Computed values

NbPdS3 (space group No. 12) was studied in r2SCAN+rVV10, where its ρ_calc equals 5.10 g/cm^3, its energy above the convex hull of competing phases equals 116 meV/atom, its cohesive energy equals 4.91 eV per atom and its Fermi-level density of states equals 0.41 per eV per atom.

Ta4Ge (space group Cmmm) was studied in r²SCAN, where its ρ_calc equals 15.22 g/cm^3, its energy above the convex hull of competing phases equals 120 meV/atom, its cohesive energy equals 7.29 eV per atom and its Fermi-level density of states equals 0.80 per eV per atom.

CaS2Si3 (space group No. 166) was studied in r²SCAN, where its ρ_calc equals 2.37 g/cm^3, its energy above the convex hull of competing phases equals 84 meV/atom and its cohesive energy equals 4.61 eV per atom.

Within r²SCAN, Sr3Au2O4 (space group P4/nmm) is found to have a ρ_calc of 6.76 g/cm^3, an energy above the convex hull of competing phases of 294 meV/atom and a cohesive energy of 4.43 eV per atom.

GaScZn2 (space group No. 63) was studied in r²SCAN, where its ρ_calc equals 6.15 g/cm^3, its energy above the convex hull of competing phases equals 50 meV/atom, its cohesive energy equals 2.88 eV per atom and its Fermi-level density of states equals 0.40 per eV per atom.

Y2PtP2S (space group Cm) was studied in r2SCAN+rVV10, where its ρ_calc equals 6.50 g/cm^3, its energy above the convex hull of competing phases equals 254 meV/atom, its cohesive energy equals 5.65 eV per atom and its Fermi-level density of states equals 0.20 per eV per atom.

Be16C10TaV2 (space group No. 123) was studied in r²SCAN, where its ρ_calc equals 4.24 g/cm^3, its cohesive energy equals 5.57 eV per atom and its Fermi-level density of states equals 0.082 per eV per atom.

monoclinic Cr3S4 was studied in r²SCAN, where its ρ_calc equals 4.03 g/cm^3, its energy above the convex hull of competing phases equals -11 meV/atom and its cohesive energy equals 4.20 eV per atom. When it is measured, the density is 4.12 g/cm³ (brezinaite).

Within r²SCAN, tetragonal copper manganese arsenide is found to have a ρ_calc of 7.09 g/cm^3, an energy above the convex hull of competing phases of 54 meV/atom, a cohesive energy of 3.57 eV per atom and a Fermi-level density of states of 0.13 per eV per atom.

Within r²SCAN, AlCdF7Sr (space group No. 13) is found to have a ρ_calc of 4.78 g/cm^3, an energy above the convex hull of competing phases of 11 meV/atom and a cohesive energy of 4.84 eV per atom.

As3F20Fe2H3O2 (space group No. 12) was studied in r2SCAN+U+rVV10, where its ρ_calc equals 3.12 g/cm^3 and its energy above the convex hull of competing phases equals 51 meV/atom.

Within r²SCAN, AsBaNSn2 (space group No. 12) is found to have a ρ_calc of 5.44 g/cm^3, an energy above the convex hull of competing phases of 199 meV/atom, a cohesive energy of 3.61 eV per atom and a Fermi-level density of states of 0.16 per eV per atom.

Within r2SCAN+U, Li3Mg2Ni2O8Ru (space group No. 35) is found to have a ρ_calc of 4.79 g/cm^3 and an energy above the convex hull of competing phases of 31 meV/atom.

Within r2SCAN+U, rubidium ferrite (space group No. 9) is found to have a ρ_calc of 4.24 g/cm^3 and an energy above the convex hull of competing phases of -82 meV/atom.

Cu2Al2O5 (space group P-1) was studied in r²SCAN, where its ρ_calc equals 4.91 g/cm^3, its energy above the convex hull of competing phases equals 61 meV/atom and its cohesive energy equals 5.36 eV per atom.

Within r²SCAN, AuF7SnSr (space group No. 10) is found to have a ρ_calc of 5.76 g/cm^3, an energy above the convex hull of competing phases of 56 meV/atom and a cohesive energy of 4.23 eV per atom.

Within r2SCAN+rVV10, YCF7 (space group P21) is found to have a ρ_calc of 3.30 g/cm^3, an energy above the convex hull of competing phases of 64 meV/atom and a cohesive energy of 5.11 eV per atom.

Within r2SCAN+rVV10, AlInO5Sn (space group No. 14) is found to have a ρ_calc of 5.89 g/cm^3, an energy above the convex hull of competing phases of 115 meV/atom and a cohesive energy of 5.28 eV per atom.

Within r²SCAN, As2GaGe (space group No. 8) is found to have a ρ_calc of 4.74 g/cm^3, an energy above the convex hull of competing phases of 127 meV/atom and a cohesive energy of 3.24 eV per atom.

Within r²SCAN, N4SiWZn (space group No. 148) is found to have a ρ_calc of 6.07 g/cm^3, an energy above the convex hull of competing phases of 150 meV/atom and a cohesive energy of 5.36 eV per atom.

Within r2SCAN+U+rVV10, Ni2O5Sn (space group No. 15) is found to have a ρ_calc of 6.51 g/cm^3 and an energy above the convex hull of competing phases of 94 meV/atom.

Al3InS6 (space group No. 144) was studied in r²SCAN, where its ρ_calc equals 2.82 g/cm^3, its energy above the convex hull of competing phases equals 13 meV/atom and its cohesive energy equals 4.21 eV per atom.

Ag5S4Ti (space group No. 2) was studied in r2SCAN+rVV10, where its ρ_calc equals 6.18 g/cm^3, its energy above the convex hull of competing phases equals 37 meV/atom and its cohesive energy equals 3.79 eV per atom.

Ag4As3Zr (space group No. 139) was studied in r2SCAN+rVV10, where its ρ_calc equals 7.86 g/cm^3, its energy above the convex hull of competing phases equals 293 meV/atom, its cohesive energy equals 3.56 eV per atom and its Fermi-level density of states equals 0.42 per eV per atom.

BiCu2InTe4 (space group No. 62) was studied in r2SCAN+rVV10, where its ρ_calc equals 6.69 g/cm^3, its energy above the convex hull of competing phases equals 33 meV/atom and its cohesive energy equals 3.16 eV per atom.

Within r2SCAN+rVV10, BiNb2O7 (space group No. 14) is found to have a ρ_calc of 6.25 g/cm^3, an energy above the convex hull of competing phases of 40 meV/atom and a cohesive energy of 6.00 eV per atom.

CdCs2Ge4 (space group No. 70) was studied in r²SCAN, where its ρ_calc equals 4.13 g/cm^3, its energy above the convex hull of competing phases equals 25 meV/atom and its cohesive energy equals 2.74 eV per atom.

Within r²SCAN, GeRuTi4 (space group No. 164) is found to have a ρ_calc of 6.51 g/cm^3, an energy above the convex hull of competing phases of 85 meV/atom, a cohesive energy of 5.36 eV per atom and a Fermi-level density of states of 0.38 per eV per atom.

Ge2SiSn (space group No. 33) was studied in r²SCAN, where its ρ_calc equals 4.92 g/cm^3, its energy above the convex hull of competing phases equals 48 meV/atom and its cohesive energy equals 3.87 eV per atom.

Within DFT-LDA, Al2FePd (space group No. 225) is found to have a ρ_calc of 7.29 g/cm^3, an energy above the convex hull of competing phases of 85 meV/atom and a Fermi-level density of states of 0.52 per eV per atom.

Within r²SCAN, InNi6Pd8 (space group No. 147) is found to have a ρ_calc of 10.73 g/cm^3, an energy above the convex hull of competing phases of 50 meV/atom, a cohesive energy of 4.30 eV per atom and a Fermi-level density of states of 0.88 per eV per atom.

Within r2SCAN+rVV10, NbScSe4 (space group No. 164) is found to have a ρ_calc of 5.11 g/cm^3, an energy above the convex hull of competing phases of 213 meV/atom, a cohesive energy of 4.76 eV per atom and a Fermi-level density of states of 0.54 per eV per atom.